Crystal; System; Method; Remark; RA_doped − RA_clean [fΩ m²]; Area-specific resistance [fΩ m²]; Mean electron reflectivity [%]; Ballistic Landauer conductance per unit area [×10¹⁵ S/m²]
Ti at the (11-23)[1-100] symmetric tilt grain boundary in hcp Ru; substituting for Ru, 1.21 solute atoms per nm²; PBEsol + Landauer transport; "the same calculation in r2SCAN missed its lab check on pure metals' clean boundaries; may not be converged"; 0.006; 0.654; 53.0; 0.8117
W substituting for Al at the Σ3 (112)[1-10] symmetric tilt grain boundary in CsCl-type RuAl; 1.15 solute atoms per nm²; r2SCAN + Landauer transport; "this method missed its lab check on pure metals' clean boundaries; may not be converged"; 0.053; 0.708; 49.1; 0.6935
Mn at the Σ9 (221)[1-10] symmetric tilt grain boundary in fcc Cu; substituting for Cu, 2.61 solute atoms per nm²; LDA + Landauer transport; "the same calculation in r2SCAN missed its lab check on pure metals' clean boundaries; the functionals differ widely on the added resistance; what a magnetic solute adds depends strongly on the functional; may not be converged"; 0.084; 0.327; 27.2; 0.8313
Cu at the Σ3 (112)[1-10] CTB in BCC Mo; on Mo sites, solute coverage 2.74 atoms/nm²; PBEsol + Landauer transport; "the same calculation in r2SCAN missed its lab check on pure metals' clean boundaries; may not be converged"; 0.121; 0.770; 48.8; 0.6340
Ru substituting for Si at the (011) twin boundary in C54 TiSi2; 0.88 solute atoms per nm², with a the shortest axis and c the longest; LAK + Landauer transport; "the same calculation in r2SCAN missed its lab check on pure metals' clean boundaries; may not be converged"; 0.326; 1.14; 41.2; 0.3619
Ni substituting for Al at the Σ5 (310)[001] symmetric tilt grain boundary in CsCl-type NiAl; 3.86 solute atoms per nm²; LAK + Landauer transport; "the same calculation in r2SCAN missed its lab check on pure metals' clean boundaries; may not be converged"; 0.006; 0.601; 37.5; 0.6239
B solute at the fcc Ir Σ7 (321)[-111] STGB; interstitial site, solute coverage 3.62 atoms/nm²; LAK + Landauer transport; "the same calculation in r2SCAN missed its lab check on pure metals' clean boundaries; may not be converged"; -0.15; 0.666; 56.8; 0.8526
B at the Σ5 (310)[001] symmetric tilt grain boundary of Rh (fcc); interstitial site, solute coverage 4.38 atoms/nm²; LAK + Landauer transport; "the same calculation in r2SCAN missed its lab check on pure metals' clean boundaries; may not be converged"; 0.027; 0.529; 55.8; 1.053